1. P4<sub>2</sub>/nmc ZrO<sub>2</sub>(100) deposited on F-43m ScAuSn(110): r2SCAN+rVV10 with HSE06 band edges hole barrier from the film into the substrate -4.91 eV, electron barrier from the substrate into the film 0.623 eV
2. Be2 P3 Sb1 Sn2 (space group C2): DFT (r2SCAN) mean atomic volume 21.8 Å³/atom
3. Si/Si<sub>0.78125</sub>Ge<sub>0.1875</sub>Sn<sub>0.03125</sub> interface (substrate: Si<sub>0.75</sub>Ge<sub>0.25</sub>(001)): HSE06+SOC electron barrier from the first layer into the second layer 0.203 eV, hole barrier from the first layer into the second layer -0.200 eV, computed bandgap of the first layer 0.961 eV, computed bandgap of the second layer 0.964 eV
4. R-3m Ge<sub>4</sub>As<sub>2</sub>Te<sub>7</sub>(0001) with a P4/nmm ZrSiS(001) overlayer: r2SCAN+rVV10 (remark: this method failed a lab check: work of separation) work of separation W<sub>sep</sub> 0.351 J/m2
5. P-4m2 AlInP<sub>2</sub>(100) [zincblende (110)] deposited on R-3m RbTmS<sub>2</sub>(10-14): r2SCAN+rVV10 with HSE06 band edges (remark: 4f levels left out) hole barrier from the film into the substrate 0.747 eV, electron barrier from the substrate into the film -0.249 eV
6. Pm-3m ZrRu(111) with a Fd-3m YRh<sub>2</sub>(111) overlayer: r2SCAN+rVV10 work of separation W<sub>sep</sub> 3.60 J/m2, shortest nearest-neighbor distance across the interface 2.56 angstrom, contact potential V<sub>c</sub> -0.445 eV
7. Fm-3m TiN(100) with a Pm-3n V<sub>3</sub>Sb(100) overlayer: r2SCAN+rVV10 work of separation W<sub>sep</sub> 2.61 J/m2, shortest nearest-neighbor distance across the interface 1.95 angstrom, contact potential V<sub>c</sub> 0.566 eV
8. Fm-3m Al(111) with a Pm-3m ScAl<sub>3</sub>(111) overlayer: r2SCAN+rVV10 work of separation W<sub>sep</sub> 2.03 J/m2, shortest nearest-neighbor distance across the interface 2.63 angstrom, contact potential V<sub>c</sub> 0.232 eV
9. monolayer PdSe<sub>2</sub>/Bi(01-12) interface: r2SCAN+rVV10 with HSE06 band edges (remark: this method failed a lab check: a barrier's change between two contacts, against spectra) barrier height Φ<sub>Bn</sub> 0.662 eV, barrier height Φ<sub>Bp</sub> 1.58 eV
10. Cu1 Hf1 Si2 (space group P4/nmm): DFT (r2SCAN) G-modulus 94 GPa, Young's modulus (Y) 231 GPa
11. Ru(0001)–antifluorite-structured Li<sub>2</sub>O(111) interface: r2SCAN+rVV10 with HSE06 band edges barrier height Φ<sub>Bn</sub> 5.11 eV
12. Pnma CaZrO<sub>3</sub>(010) deposited on R-3m NaInSe<sub>2</sub>(10-14): r2SCAN+rVV10 with HSE06 band edges hole barrier from the film into the substrate -2.28 eV, electron barrier from the substrate into the film 1.57 eV